As measured, Sb (amorphous) has a band gap of 0.1 eV. According to WC, tetragonal antimony (I4₁/amd, no. 141) has a theoretical band gap Eg of 0.00 eV.

According to GGA-PBE, tetragonal TiMoIr₃Co₃ (P4̄m2, no. 115) (+1% biaxial strain in the (001) plane) has a theoretical band gap Eg of 0.00 eV.

According to PBE+SOC, Ta2AsP (Imm2) (-3% biaxial strain in the (001) plane, other dimensions held) has a theoretical band gap Eg of 0.00 eV.

According to HSE06@PBE, a 2D sheet of tungsten ditelluride (-3% uniaxial strain along a shortest lattice vector) (remark: doubtful: the step to a band edge, which was taken from another method's bands, may not hold here) has a theoretical band gap Eg of 1.62 eV.

At the optB88-vdW level, HfSiC2 (P3m1) shows a theoretical band gap Eg of 0.76 eV.

At the GGA-PBEsol level, monoclinic Sn₂VSiGe₄ (Pm, no. 6) (on the lattice of Sn2PbSiGe4) shows a theoretical band gap Eg of 0.00 eV.

At the SCAN level, orthorhombic ordered Ta₀.₇₅Nb₀.₂₅C (Cmmm, no. 65) shows a theoretical band gap Eg of 0.00 eV.

According to GW (G0W0@PBE), antifluorite beryllium carbide (-1.5% uniaxial strain along [110]) has a theoretical band gap Eg of 1.88 eV.

According to PBE0, cubic Li₃SrInTe₄ (P4̄3m, no. 215) has a theoretical band gap Eg of 2.46 eV.

According to GGA-PBE, cubic Sc₂Sn₂O₇ (Fd3̄m, no. 227) (at 3 GPa) has a theoretical band gap Eg of 2.81 eV.

According to r²SCAN, monoclinic ordered PtS₁.₂₅Se₀.₇₅ (Pm, no. 6) has a theoretical band gap Eg of 0.00 eV.

According to HSE06@PBE, HfSnGe2O8 (I-4) (+0.8% uniaxial strain along [001]) has a theoretical band gap Eg of 4.17 eV.